Relaxed structures from a DFT study of Cu on Zn's site at the Zn core of the 30° Shockley partial in ZnSe (F-43m)

They can include metastable forms and reference structures, such as a clean host or a free molecule. Learned potentials proposed many of the starting structures, and made any amorphous part.

The defect in the perfect supercell (CuSe288Zn287, net moment 1 μB), relaxed in r2SCAN:
576
Lattice="20.8208 -19.63 0 20.8208 19.63 0 0 0 16.0279" pbc="T T T"
Se 20.823 -17.174 0
Zn 23.136 -16.358 0
Se 16.195 -13.902 0
Se 23.134 -13.904 0
Zn 18.509 -13.084 0
Zn 25.448 -13.088 0
Se 11.567 -10.634 0
Se 18.509 -10.63 0
Se 25.448 -10.634 0
Zn 13.881 -9.814 0
Zn 20.823 -9.813 0
Zn 27.762 -9.818 0
Se 13.882 -7.361 0
Se 20.826 -7.359 0
Zn 9.252 -6.545 0
Zn 16.195 -6.542 0
Zn 23.141 -6.543 -0.001
Se 9.255 -4.091 0
Se 16.196 -4.088 0
Se 23.14 -4.089 -0.001
Se 37.018 -4.079 0
Zn 4.626 -3.274 0
Zn 11.568 -3.273 0
Zn 18.51 -3.269 0
Se 4.627 -0.821 0
Se 11.569 -0.819 0
Se 18.509 -0.815 0
Se 25.452 -0.82 -0.001
Se 39.332 -0.814 0.001
Zn 0.003 0.002 0.001
Zn 6.941 -0.003 0
Zn 13.882 0.001 0
Zn 20.823 0.002 0
Zn 34.705 0.002 0
Se 27.764 2.449 -0.001
Se 6.94 2.45 0
Se 13.881 2.455 0
Se 20.821 2.456 0
Se 34.703 2.456 0
Zn 9.254 3.267 0.001
Zn 16.192 3.28 -0.001
Zn 23.135 3.272 0
Zn 30.077 3.267 -0.002
Zn 37.017 3.274 0
Se 9.252 5.72 0.001
Se 23.133 5.726 0
Se 30.076 5.722 -0.001
Zn 11.565 6.54 0.002
Zn 25.447 6.542 0
Zn 32.388 6.543 0
Zn 18.503 6.55 -0.001
Se 11.558 8.991 0
Se 25.446 8.996 0
Zn 20.812 9.817 -0.002
Zn 27.76 9.813 0
Se 27.759 12.267 0
Zn 23.125 13.085 -0.002
Se 23.133 15.539 0
Zn 18.51 16.362 0.002
Zn 19.666 -16.356 2.003
Se 19.665 -13.903 2.004
Se 26.604 -13.907 2.004
Zn 15.038 -13.085 2.004
Zn 21.978 -13.085 2.003
Se 15.038 -10.631 2.003
Se 21.979 -10.631 2.003
Se 28.916 -10.637 2.004
Zn 10.409 -9.816 2.003
Zn 17.352 -9.813 2.003
Zn 24.292 -9.814 2.003
Se 10.41 -7.362 2.004
Se 17.353 -7.359 2.003
Se 24.301 -7.36 2
Se 31.234 -7.366 2.01
Zn 12.724 -6.544 2.004
Zn 19.667 -6.541 2.003
Zn 26.619 -6.546 1.995
Zn 33.549 -6.547 2.023
Se 5.783 -4.092 2.003
Se 12.726 -4.09 2.003
Se 19.668 -4.087 2.003
Se 26.616 -4.092 1.998
Se 33.55 -4.09 2.01
Zn 8.097 -3.274 2.003
Zn 15.039 -3.271 2.003
Zn 21.982 -3.271 2.002
Zn 28.936 -3.284 1.99
Zn 35.86 -3.269 2.004
Se 1.158 -0.818 2.004
Se 8.098 -0.82 2.004
Se 15.039 -0.817 2.003
Se 21.98 -0.816 2.003
Se 28.926 -0.827 1.998
Se 35.861 -0.815 2.004
Zn 3.472 -0.001 2.004
Zn 10.411 -0.002 2.004
Zn 17.352 0.004 2.003
Zn 24.295 -0.001 2.002
Zn 31.239 -0.011 1.996
Zn 38.174 0.003 2.003
Se 31.235 2.446 2
Se 3.471 2.453 2.004
Se 10.411 2.451 2.004
Se 17.35 2.459 2.002
Se 24.292 2.453 2.003
Se 38.173 2.456 2.004
Zn 5.784 3.27 2.003
Zn 12.724 3.271 2.004
Zn 19.664 3.275 2.003
Zn 26.607 3.269 2.002
Zn 33.546 3.272 2.003
Se 12.723 5.724 2.004
Se 19.661 5.729 2.002
Se 26.604 5.723 2.003
Se 33.545 5.726 2.003
Zn 8.096 6.54 2.004
Zn 21.975 6.545 2.003
Zn 28.918 6.54 2.003
Zn 15.031 6.555 1.999
Se 15.025 9.01 1.994
Se 21.973 8.998 2.002
Se 28.917 8.995 2.003
Zn 10.409 9.812 2.004
Zn 17.34 9.823 2
Zn 24.287 9.814 2.003
Se 17.333 12.276 1.994
Se 24.286 12.268 2.002
Zn 19.651 13.088 1.999
Zn 26.601 13.084 2.003
Se 19.664 15.542 2.004
Zn 21.978 16.358 2.004
Se 20.822 -17.176 4.007
Zn 23.135 -16.358 4.007
Se 16.195 -13.902 4.007
Se 23.134 -13.905 4.007
Zn 18.508 -13.085 4.007
Zn 25.448 -13.088 4.007
Se 11.567 -10.633 4.007
Se 18.508 -10.631 4.007
Se 25.447 -10.634 4.007
Zn 13.881 -9.814 4.007
Zn 20.822 -9.813 4.007
Zn 27.761 -9.817 4.007
Se 13.882 -7.36 4.007
Se 20.826 -7.359 4.006
Se 27.761 -7.364 4.006
Zn 9.252 -6.545 4.007
Zn 16.196 -6.542 4.007
Zn 23.141 -6.543 4.003
Zn 30.074 -6.545 4.006
Se 9.254 -4.092 4.007
Se 16.197 -4.088 4.007
Se 23.141 -4.089 4.005
Se 30.079 -4.092 4.005
Se 37.017 -4.088 4.008
Zn 4.627 -3.274 4.007
Zn 11.568 -3.273 4.007
Zn 18.511 -3.268 4.007
Zn 25.457 -3.274 4.002
Zn 32.39 -3.269 4.007
Se 4.628 -0.82 4.007
Se 11.569 -0.819 4.007
Se 18.509 -0.814 4.007
Se 25.453 -0.82 4.005
Se 32.391 -0.816 4.006
Se 39.33 -0.816 4.007
Zn 0.002 0.001 4.007
Zn 6.941 -0.002 4.007
Zn 13.882 0 4.007
Zn 20.824 0.002 4.007
Zn 27.768 -0.006 4.002
Zn 34.704 0.002 4.006
Se 27.764 2.449 4.005
Se 6.941 2.452 4.007
Se 13.881 2.454 4.007
Se 20.821 2.456 4.007
Se 34.703 2.456 4.007
Zn 9.254 3.27 4.007
Zn 16.193 3.277 4.005
Zn 23.135 3.272 4.007
Zn 30.078 3.267 4.004
Zn 37.016 3.274 4.007
Se 9.253 5.723 4.007
Se 16.19 5.732 4.003
Se 23.132 5.726 4.007
Se 30.076 5.721 4.006
Zn 11.566 6.542 4.008
Zn 18.504 6.548 4.005
Zn 25.447 6.541 4.007
Zn 32.388 6.543 4.007
Se 11.566 8.995 4.008
Se 18.5 9.002 4.003
Se 25.445 8.995 4.007
Zn 13.879 9.815 4.008
Zn 20.815 9.817 4.005
Zn 27.759 9.812 4.007
Se 13.883 12.267 4.02
Se 20.813 12.27 4.003
Se 27.758 12.266 4.007
Zn 16.193 13.089 4.008
Zn 23.129 13.086 4.005
Se 23.134 15.539 4.007
Zn 18.508 16.36 4.007
Zn 19.665 -16.357 6.01
Se 19.664 -13.903 6.01
Se 26.604 -13.906 6.01
Zn 15.038 -13.085 6.01
Zn 21.978 -13.086 6.01
Se 15.038 -10.631 6.01
Se 21.977 -10.632 6.01
Se 28.917 -10.635 6.01
Zn 10.409 -9.816 6.01
Zn 17.352 -9.813 6.011
Zn 24.291 -9.816 6.01
Se 10.41 -7.362 6.01
Se 17.355 -7.359 6.01
Se 24.292 -7.362 6.01
Se 31.229 -7.363 6.009
Zn 12.724 -6.544 6.011
Zn 19.669 -6.541 6.01
Zn 26.605 -6.544 6.01
Zn 33.54 -6.54 6.011
Se 5.784 -4.092 6.01
Se 12.726 -4.09 6.01
Se 19.669 -4.087 6.01
Se 26.608 -4.091 6.01
Se 33.546 -4.087 6.009
Zn 8.097 -3.274 6.01
Zn 15.039 -3.271 6.01
Zn 21.985 -3.271 6.01
Zn 28.922 -3.274 6.009
Zn 35.859 -3.27 6.01
Se 1.158 -0.818 6.01
Se 8.098 -0.82 6.01
Se 15.039 -0.817 6.01
Se 21.982 -0.817 6.01
Se 28.922 -0.82 6.01
Se 35.86 -0.816 6.01
Zn 3.472 -0.001 6.01
Zn 10.411 -0.002 6.01
Zn 17.352 0.005 6.011
Zn 24.297 -0.002 6.01
Zn 31.234 0.001 6.01
Zn 38.173 0.002 6.01
Se 3.471 2.453 6.01
Se 10.411 2.451 6.01
Se 17.349 2.46 6.011
Se 24.293 2.452 6.01
Se 31.233 2.454 6.01
Se 38.173 2.456 6.01
Zn 5.784 3.27 6.01
Zn 12.724 3.271 6.01
Zn 19.663 3.276 6.011
Zn 26.608 3.267 6.01
Zn 33.547 3.273 6.01
Se 12.723 5.723 6.01
Se 19.66 5.73 6.011
Se 26.605 5.722 6.01
Se 33.545 5.727 6.01
Zn 8.097 6.542 6.01
Zn 15.036 6.543 6.011
Zn 21.975 6.545 6.011
Zn 28.919 6.539 6.01
Se 15.036 8.996 6.011
Se 21.971 8.999 6.011
Se 28.917 8.994 6.01
Zn 10.41 9.814 6.01
Zn 17.348 9.817 6.011
Zn 24.287 9.814 6.011
Se 17.351 12.27 6.011
Se 24.285 12.268 6.011
Zn 19.664 13.088 6.011
Zn 26.6 13.084 6.011
Se 19.666 15.542 6.01
Zn 21.978 16.359 6.01
Se 20.822 -17.175 8.014
Zn 23.135 -16.358 8.014
Se 16.195 -13.902 8.014
Se 23.134 -13.905 8.014
Zn 18.508 -13.085 8.014
Zn 25.448 -13.088 8.014
Se 11.567 -10.633 8.014
Se 18.508 -10.631 8.014
Se 25.447 -10.634 8.013
Zn 13.881 -9.814 8.014
Zn 20.822 -9.813 8.014
Zn 27.761 -9.817 8.013
Se 13.882 -7.36 8.014
Se 20.825 -7.359 8.015
Se 27.761 -7.363 8.013
Zn 9.252 -6.545 8.014
Zn 16.196 -6.542 8.014
Zn 23.14 -6.543 8.016
Zn 30.073 -6.545 8.012
Se 9.254 -4.092 8.014
Se 16.197 -4.088 8.014
Se 23.141 -4.089 8.015
Se 30.078 -4.091 8.013
Se 37.017 -4.087 8.012
Zn 4.627 -3.274 8.014
Zn 11.568 -3.273 8.014
Zn 18.511 -3.269 8.014
Zn 25.457 -3.274 8.017
Zn 32.39 -3.269 8.011
Se 4.628 -0.82 8.014
Se 11.569 -0.819 8.014
Se 18.509 -0.814 8.014
Se 25.453 -0.82 8.015
Se 32.391 -0.816 8.013
Se 39.33 -0.816 8.013
Zn 0.002 0.001 8.014
Zn 6.941 -0.002 8.014
Zn 13.882 0 8.014
Zn 20.824 0.002 8.014
Zn 27.768 -0.006 8.017
Zn 34.704 0.002 8.013
Se 27.764 2.449 8.015
Se 6.941 2.452 8.014
Se 13.881 2.454 8.014
Se 20.821 2.456 8.014
Se 34.703 2.456 8.013
Zn 9.254 3.27 8.014
Zn 16.193 3.277 8.016
Zn 23.136 3.272 8.014
Zn 30.077 3.267 8.016
Zn 37.016 3.274 8.014
Se 9.253 5.723 8.013
Se 16.189 5.732 8.019
Se 23.133 5.726 8.014
Se 30.076 5.722 8.015
Zn 11.566 6.542 8.013
Zn 18.504 6.548 8.016
Zn 25.447 6.541 8.014
Zn 32.388 6.543 8.014
Se 11.566 8.995 8.012
Se 18.5 9.002 8.018
Se 25.445 8.995 8.014
Zn 13.878 9.815 8.013
Zn 20.815 9.817 8.016
Zn 27.759 9.812 8.014
Se 13.883 12.267 8.002
Se 20.812 12.271 8.019
Se 27.758 12.266 8.014
Zn 16.193 13.089 8.013
Zn 23.128 13.086 8.016
Se 23.134 15.539 8.014
Zn 18.508 16.36 8.013
Zn 19.666 -16.357 10.017
Se 19.665 -13.903 10.017
Se 26.604 -13.907 10.017
Zn 15.038 -13.085 10.017
Zn 21.978 -13.085 10.017
Se 15.038 -10.631 10.017
Se 21.978 -10.631 10.017
Se 28.916 -10.637 10.016
Zn 10.41 -9.816 10.017
Zn 17.352 -9.813 10.017
Zn 24.292 -9.815 10.017
Se 10.41 -7.362 10.017
Se 17.353 -7.359 10.018
Se 24.3 -7.361 10.02
Se 31.233 -7.366 10.008
Zn 12.724 -6.544 10.017
Zn 19.667 -6.541 10.018
Zn 26.617 -6.546 10.024
Zn 33.547 -6.546 9.997
Se 5.783 -4.092 10.018
Se 12.726 -4.09 10.017
Se 19.668 -4.087 10.018
Se 26.616 -4.092 10.021
Se 33.549 -4.09 10.008
Zn 8.097 -3.274 10.017
Zn 15.039 -3.271 10.017
Zn 21.982 -3.271 10.018
Zn 28.935 -3.283 10.028
Zn 35.86 -3.269 10.015
Se 1.158 -0.818 10.017
Se 8.098 -0.82 10.017
Se 15.039 -0.817 10.018
Se 21.98 -0.817 10.017
Se 28.925 -0.827 10.021
Se 35.861 -0.814 10.016
Zn 3.472 -0.001 10.017
Zn 10.412 -0.002 10.017
Zn 17.352 0.004 10.018
Zn 24.295 -0.001 10.018
Zn 31.239 -0.009 10.023
Zn 38.173 0.002 10.017
Se 31.235 2.447 10.02
Se 3.471 2.453 10.017
Se 10.411 2.451 10.017
Se 17.35 2.459 10.019
Se 24.292 2.453 10.017
Se 38.173 2.456 10.017
Zn 5.784 3.27 10.017
Zn 12.724 3.271 10.017
Zn 19.664 3.275 10.018
Zn 26.607 3.269 10.018
Zn 33.546 3.272 10.017
Se 12.723 5.724 10.016
Se 19.661 5.729 10.019
Se 26.605 5.723 10.017
Se 33.545 5.726 10.017
Zn 8.096 6.541 10.017
Zn 21.976 6.544 10.018
Zn 28.918 6.54 10.018
Zn 15.031 6.556 10.023
Se 15.024 9.012 10.028
Se 21.973 8.998 10.019
Se 28.917 8.995 10.017
Zn 10.408 9.812 10.015
Zn 17.34 9.823 10.021
Zn 24.288 9.814 10.018
Se 17.331 12.276 10.028
Se 24.286 12.267 10.019
Zn 19.649 13.088 10.023
Zn 26.601 13.084 10.018
Se 19.664 15.542 10.016
Zn 21.978 16.358 10.017
Se 20.823 -17.175 12.021
Zn 23.136 -16.358 12.021
Se 16.195 -13.902 12.021
Se 23.134 -13.904 12.021
Zn 18.509 -13.084 12.021
Zn 25.448 -13.088 12.02
Se 11.567 -10.633 12.021
Se 18.509 -10.63 12.021
Se 25.447 -10.634 12.02
Zn 13.881 -9.814 12.021
Zn 20.823 -9.813 12.021
Zn 27.761 -9.818 12.02
Se 13.882 -7.361 12.021
Se 20.826 -7.359 12.021
Se 27.782 -7.365 12.025
Zn 30.113 -6.568 12.039
Zn 9.253 -6.545 12.021
Zn 16.195 -6.542 12.021
Zn 23.141 -6.543 12.022
Se 9.255 -4.091 12.021
Se 16.196 -4.088 12.021
Se 23.14 -4.089 12.021
Se 30.1 -4.108 12.028
Se 37.017 -4.079 12.019
Zn 4.626 -3.274 12.021
Zn 11.568 -3.273 12.021
Zn 18.51 -3.269 12.021
Zn 25.456 -3.274 12.023
Zn 32.423 -3.298 12.037
Se 4.627 -0.821 12.021
Se 11.569 -0.819 12.021
Se 18.509 -0.815 12.021
Se 25.452 -0.82 12.021
Se 32.399 -0.834 12.025
Se 39.332 -0.814 12.02
Zn 0.003 0.002 12.02
Zn 6.941 -0.003 12.021
Zn 13.882 0.001 12.021
Zn 20.823 0.002 12.021
Zn 27.768 -0.006 12.023
Zn 34.705 0.002 12.02
Se 6.94 2.45 12.021
Se 27.764 2.449 12.021
Se 13.881 2.455 12.021
Se 20.821 2.456 12.021
Se 34.703 2.456 12.02
Zn 9.254 3.267 12.02
Zn 16.192 3.28 12.022
Zn 23.135 3.272 12.021
Zn 30.077 3.267 12.022
Zn 37.017 3.274 12.02
Se 9.252 5.72 12.02
Se 16.188 5.735 12.025
Se 23.133 5.726 12.021
Se 30.076 5.722 12.021
Zn 11.565 6.54 12.019
Zn 18.503 6.55 12.022
Zn 25.447 6.542 12.021
Zn 32.388 6.543 12.021
Se 11.557 8.99 12.019
Se 18.498 9.003 12.024
Se 25.446 8.996 12.021
Zn 20.813 9.817 12.022
Zn 27.76 9.813 12.021
Zn 13.852 9.856 12.025
Se 13.823 12.306 12.026
Se 20.809 12.27 12.024
Se 27.759 12.267 12.021
Zn 16.143 13.099 12.025
Zn 23.126 13.085 12.022
Se 23.133 15.539 12.021
Zn 18.509 16.362 12.019
Zn 19.669 -16.354 14.024
Se 19.666 -13.9 14.024
Se 26.6 -13.912 14.024
Zn 15.038 -13.086 14.024
Zn 21.98 -13.084 14.024
Se 15.038 -10.632 14.024
Se 21.98 -10.63 14.024
Se 28.905 -10.649 14.024
Zn 10.41 -9.816 14.024
Zn 17.352 -9.813 14.024
Zn 24.294 -9.814 14.024
Se 10.41 -7.362 14.024
Se 17.353 -7.359 14.024
Se 24.301 -7.36 14.024
Se 31.289 -7.398 14.02
Zn 12.724 -6.543 14.024
Zn 19.667 -6.541 14.024
Zn 26.618 -6.547 14.024
Cu 33.544 -6.543 14.024
Se 5.783 -4.092 14.024
Se 12.725 -4.09 14.024
Se 19.667 -4.087 14.024
Se 26.616 -4.093 14.024
Se 33.598 -4.129 14.021
Zn 8.097 -3.274 14.024
Zn 15.039 -3.27 14.024
Zn 21.982 -3.271 14.024
Zn 28.936 -3.284 14.023
Zn 35.868 -3.247 14.023
Se 1.157 -0.819 14.024
Se 8.098 -0.82 14.024
Se 15.039 -0.816 14.024
Se 21.98 -0.817 14.024
Se 28.926 -0.827 14.024
Se 35.87 -0.799 14.024
Zn 3.47 -0.003 14.024
Zn 10.412 -0.002 14.024
Zn 17.352 0.004 14.024
Zn 24.295 -0.001 14.024
Zn 31.24 -0.01 14.024
Zn 38.182 0.01 14.024
Se 31.235 2.446 14.024
Se 3.469 2.451 14.024
Se 10.411 2.452 14.024
Se 17.35 2.459 14.024
Se 24.292 2.453 14.024
Se 38.176 2.462 14.024
Zn 5.782 3.266 14.024
Zn 12.724 3.273 14.024
Zn 19.664 3.275 14.024
Zn 26.607 3.269 14.024
Zn 33.546 3.271 14.024
Se 12.721 5.727 14.024
Se 19.661 5.729 14.024
Se 26.605 5.723 14.024
Se 33.545 5.725 14.024
Zn 8.093 6.531 14.024
Zn 21.976 6.544 14.024
Zn 28.918 6.54 14.024
Zn 15.027 6.565 14.025
Se 15.016 9.021 14.024
Se 21.973 8.998 14.024
Se 28.917 8.995 14.024
Zn 10.391 9.798 14.023
Zn 17.333 9.827 14.024
Zn 24.287 9.814 14.024
Se 17.32 12.28 14.024
Se 24.286 12.268 14.024
Zn 19.64 13.089 14.024
Zn 26.601 13.084 14.024
Se 19.661 15.542 14.024
Zn 21.976 16.357 14.024
Se 27.784 -7.365 16.021
Zn 30.116 -6.569 16.005
Se 30.101 -4.108 16.018
Zn 25.456 -3.274 16.025
Zn 32.424 -3.301 16.007
Se 32.399 -0.836 16.022
Zn 27.768 -0.006 16.025
Se 16.188 5.735 16.024
Se 18.498 9.004 16.024
Zn 13.854 9.855 16.025
Se 13.827 12.305 16.022
Se 20.809 12.271 16.024
Zn 16.146 13.099 16.025
